Calculated properties

Crystal, Space group, Case, Theory, Remark, Result
pristine AlN (10-10) facet, -, "O atom (bonded to 3 Al of the surface) of reacted W(CO)6 (split into C6O5W (on Al and N) and O (on Al)), coverage 1.08 × 10¹⁴ cm⁻²", r2SCAN on r2SCAN+rVV10 geometries, other products may be lower, "ground-state Bader charge of O -1.69 e; Bader charge of O with the core hole (hole charge included) -0.96 e; number of electrons gained by the adsorbate on core-hole formation from Bader analysis, which overestimates the charge transfer 0.06"
hexagonal La2O3, -, "interstitial H next to a Hf substitutional on La (H_i–Hf_La), charge +2, C1 symmetry, local vibrational mode: the 2nd highest of 3 found about its light atoms, a bend or wag of H across its bond to O", HSE06 at r2SCAN's lattice, -, vibrational frequency in the harmonic approximation 1121 1/cm
clean Ru(10-10) single-crystal surface, -, "ordered monolayer of the thiol C4H10S (R-SH → RS* + ½ H2, R = butyl), packing density 4.36 molecules/nm², 1 per supercell", rev-vdW-DF2, not checked against measurements, "average reaction energy per adsorbate (uncoated surface and gas as reference, negative = favourable) -2.67 eV; SAM formation energy per area vs the unfunctionalized surface and gas-phase precursor (favorable when negative) -11.6 eV/nm²; WF of the uncoated surface 5.10 eV"
β-Si3N4, -, "interstitial Ir (Ir_i), charge 0, spin 1/2, about C1 symmetry, nucleus: N with 3 Si at 1.75 Å, 2.76 Å from the atom with the most spin", DFT-HSE06, -, p-orbital spin population in the atom's PAW sphere 0.019 electrons
uncovered (111) face of rhodium, -, "F atom (bonded to 3 Rh of the surface) of the adsorbed product of the step WF6 → WF5* + F*, coverage 1.01 × 10¹⁴ cm⁻²", r2SCAN+rVV10, the product may have lower forms, closest F–Rh contact distance to the surface 2.21 Å; longest F–Rh bond length to the surface 2.24 Å; vertical distance above the highest heavy atom of the adsorbate-free surface 1.6 Å
unmodified (001) face of monoclinic-phase HfO2, -, "etch step CF3I(g) → CF3 (on 1 O) + I (on 2 Hf), with the surface's O-Hf and Hf-O formed, and O-Hf and Hf-O parted (CF3I breaking its C-I bond), in-plane supercell area: 1.06 nm2", RPBE//r2SCAN+rVV10, "not checked against measurements; the surface is metastable, as it has a lower form", initial-state adsorption energy E_ads (negative values indicate binding) 0.17 eV; E(product) − E(separated reactants) -1.43 eV
hydroxylated anatase TiO2(001) surface (4.7 terminal OH/nm²), -, "S atom (in SH; bonded to H, and to Ti of the surface; accepting an H bond from O) of the adsorbed product of the step OH* + H2S → SH* + H2O, coverage 0.78 × 10¹⁴ cm⁻²", r2SCAN ΔSCF on r2SCAN+rVV10 geometries, not checked against measurements; the real surface's full reconstruction is left out; the product may have lower forms, "S 2p3/2 core-level shift with respect to S bound to 2 H atoms in gaseous H2S -2.77 eV; S 2p3/2 XPS shift due to initial-state effects, relative to S with 2 bonded H neighbors in H2S vapor -0.12 eV; screening contribution to the S 2p3/2 binding energy shift with respect to S bound to 2 H atoms in gaseous H2S -2.65 eV"
gas-phase abstraction Ti(CH3CH(CH3)O)4 + OH → Ti(CH3CH(CH3)O)3(CH3C(CH3)O) + H2O, -, -, ωB97X-D3(BJ), -, "R_C–H (reacting bond in reactant 1) 1.11 Å; Mayer bond order of the reacting C-H bond in the first reactant 0.93; q_Hirshfeld(Ti) in the first reactant 0.60 e; C Hirshfeld charge (reaction site, first reactant) 0.04 e"
Rh substituting for one Ir atom in the first layer of the Ir(100) surface, -, -, RPBE on rescaled rev-vdW-DF2 geometries, "the same calculation in rev-vdW-DF2 missed its lab check on pure metals; the real surface reconstructs, unlike this one", "substitution energy E_sub (Rh on the Ir site, elemental solid reference states) -0.30 eV; E_segr from a like site at 3.8 Å depth to this site (negative if exothermic) -0.21 eV"
"Si(001)/SiO2 interface, model 2", -, "Si dangling bond (backed by three Si, a model of the Pb1 centre) near the interface, 1.1 Å into the Si from interface 2, total charge 0, reaction: Si• + H2O → Si-OH + H", DFT-r2SCAN, "one path at one site in one model; the released atom ends up bonded, not free; only H's modes are counted; not checked against measurements", "ΔZPE of the forward barrier for H -0.206 eV; zero-point correction to the forward migration or reaction barrier for ²H -0.145 eV; ZPE(transition state) − ZPE(final state) for hydrogen -0.067 eV; zero-point contribution to the barrier of the back reaction with deuterium -0.047 eV; ZPE correction to the reaction energy (H) -0.138 eV; zero-point energy correction to the reaction energy, with deuterium -0.098 eV"
SiH3(NMe2) adsorbed on α-cristobalite SiO2(101) with 4.9 Si-H per nm², -, "coverage 0.61 per nm², intact", HSE06-D3//r2SCAN+rVV10, not checked against measurements, "energy of adsorption, negative when adsorption is favorable -0.43 eV"
reaction MoH2(EtCp)2* → MoH2(cyclo[C(CHCH3)CHCHCHCH])(EtCp)* + H* on Mo(110), -, -, rev-vdW-DF2, "this method missed its lab check; an adsorbate's ring lies on the surface, and has nearly left its metal; it probably has a faster way to split", activation energy (Ea) relative to the adsorbed reactant state 0.30 eV
3C-SiC, -, "interstitial Si (Si_i), 3C polytype, charge +3, spin 1/2, about C3v symmetry, nucleus: Si with 4 C at 1.82 to 1.83 Å and 6 Si at 2.38 to 2.40 Å, part of the defect and with the most spin", DFT-HSE06, the cell is far too small for this state, ∫(ρ↑ − ρ↓) dV over the atom's Voronoi cell 0.032 electrons; p-orbital spin population in the atom's PAW sphere 0.007 electrons; integrated d spin density inside the atomic PAW sphere 0.007 electrons
surface reaction cyclo[CH(SiI3)CHCHCHCH]* → (C5H5)* + SiI3* over the Si-terminated (110) plane of Mo5Si3, -, -, harmonic transition-state theory on optB88-vdW//rev-vdW-DF2, "the same calculation in rev-vdW-DF2 missed its lab check on barriers; the barrier may be far too high, as the path may not begin at the reactant's lowest pose; DFT didn't follow the whole path", "200 °C forward rate constant, log10(k/s⁻¹) 6.0; 300 °C forward rate constant, log10(k/s⁻¹) 7.6; 400 °C forward rate constant, log10(k/s⁻¹) 8.6; log10 kb (s⁻¹ per site, unit coverages) at 300 °C 1.3; common logarithm of the reaction probability per molecule striking the surface from the gas at 300 °C 0.0"
hydroxylated monoclinic ZrO2 (-111) facet with 4.5 μ-OH groups per nm², -, "Zr atom (in C5H5Zr; bonded to 5 C, and to 3 O of the surface) of the adsorbed product of the step O-H* + (O)2Zr(C5H5)(NMe2)* → (O)3Zr(C5H5)* + HNMe2 (earlier: ZrCp(NMe2)3 binds at O-H and loses NMe2 as HNMe2, then the grafted group loses NMe2 as HNMe2 to another O-H), coverage 0.75 × 10¹⁴ cm⁻²", HSE06 ΔSCF on r2SCAN+rVV10 geometries, "its lab check passed, but had no case like this; its calibration, in a metal, may not carry over; the product may have lower forms; less sure for a transition metal in a compound", "EB(Zr 3d5/2) (adsorbate-free surface E_vac = 0, calibrated to one experimental line) 185.84 eV"
Cu, Fm-3m, "substitutional-interstitial Co-B pair (Co on the Cu site), 108-site supercell, pair separation 4.04 Å, 1 common host neighbor, B coordinated by 6 Cu", DFT-r2SCAN, -, relaxation volume difference ΔΩ_rel (pair minus sum of isolated defects) 0.0 Å^3; maximum host-atom displacement 0.16 Å; QTAIM atomic charge q(Co) 0.19 e; minimum Co-Cu distance 2.47 Å; offset Δr(Co) from the lattice site 0.04 Å; QTAIM atomic charge q(B) -0.25 e
Al3Ir, P63/mmc, "free-standing 1.16 nm thick (0001) film, 9 atomic layers, both faces Al-terminated and cut 1.32 Å above the next Al/Ir layer", PBEsol on rescaled r2SCAN geometries, -, largest local magnetic moment on any atom 0.11 μ_B; algebraically smallest magnetic moment on any atom (largest moment defined as positive) 0.00 μ_B; sum of local magnetic moments per 12-atom cell 0.41 μ_B
amorphous In-Ga oxide (In:Ga = 1:5), -, "O atom (bonded to 1 In and 2 Ga; 2.37 Å from the defect) at an O vacancy (charge +2; the missing O was bonded to 3 Ga; nearest metals Ga at 1.6 Å, Ga at 2.4 Å, Ga at 3.1 Å, In at 3.3 Å and Ga at 3.6 Å)", LAK on r2SCAN geometries, such values missed their lab check; a learned potential made the glass; includes a lasting rearrangement of the glass, C_Q (e²qQ/h) of ¹⁷O -4.18 MHz
rutile GeO2, P42/mnm, "Mn on Ge's site, net spin 3 μB at charge 0 and 4 μB at charge -1", DD-r2SCAN, such values missed their lab check, "PL FWHM (0 K, electron capture, initial charge 0) 0.73 eV; FWHM at 0 K of the luminescence from hole capture by a centre of charge -1 0.66 eV"
N_O-H complex near the a-Al2O3/a-In3GaZn2O8 interface, -, 2.4 Å into the a-In3GaZn2O8 from interface 1, HISS, one site in one model; includes a wider rearrangement of the stack; its depth differs with its charge; the passivant doesn't stay bonded at the defect; not checked against measurements, passivation energy with respect to molecular H2 for EF at midgap of amorphous In3GaZn2O8 (exothermic < 0) -0.93 eV
Cl-passivated Ge(001)-(2×1), -, "reaction AsH3(g) + Cl* → AsH2* + HCl(g) (exchange with a surface group; the two bonds swap partners) at a surface Sn atom next to Ge, 2.56 nm² simulation cell", HSE06-D3(BJ)//r2SCAN+rVV10, not checked against measurements, forward reaction barrier from the adsorbed state 0.71 eV; saddle-point energy relative to the separated reactants 0.43 eV; reverse activation energy from the adsorbed products 0.74 eV; overall energy barrier including desorption (largest rise from any state to a later one) 0.71 eV
zinc blende Si0.5Ge0.5, F-43m, "interstitial O next to a B substitutional on Si (O_i–B_Si), ordered alloy, -1 charge state, pseudo-Cs (strictly C1) symmetry", DFT-r2SCAN, the structure may be metastable in r2SCAN, "O–Si bond length at the defect (64-site supercell, single k-point) 1.601 Å; average B–Ge bond length (4 bonds of the defect B, 64-site supercell, single k-point) 2.138 Å; net spin magnetic moment 0 μ_B"
cuprite Cu2O, -, "Zn substitutional on Cu next to a Zn substitutional on Cu (Zn_Cu–Zn_Cu), lowest-energy structure taken separately for each charge", DFT-r2SCAN, not checked against measurements, "relaxation volume ΔV_rel of the 0 charge state 2.7 Å^3; (dE_f/dε_∥)_min over orientations, (001) biaxial strain, tension positive, q = 0 -36 meV/%; upper bound over defect orientations of the formation energy change per unit tensile biaxial strain in the (001) plane, defect charge 0 10 meV/%; rate of change of the formation energy with uniaxial-stress tensile strain along [110], q = 0, lowest value over orientations -29 meV/%; rate of change of the formation energy with uniaxial-stress tensile strain along [110], q = 0, highest value over orientations 15 meV/%"
amorphous In2O3 (a-In2O3), -, "O atom (neighbours In at 2.15 Å (which has 5 O), In at 2.22 Å (6 O), In at 2.23 Å (5 O), In at 2.33 Å (6 O)), quenched structure 5, no defects, broadening of 1 eV, energy axis shifted so the ZnO peak matches experiment", LAK with a full core hole on r2SCAN geometries, not checked against measurements; a learned potential made the glass, "σ_peak (O K-edge absorption, 1st of 3 peaks) 1.32 Mb; O K-edge XAS intensity at the top of peak 2 of 3 (as a cross section) 0.57 Mb; O K-edge NEXAFS cross section at the 3rd of 3 maxima 0.46 Mb"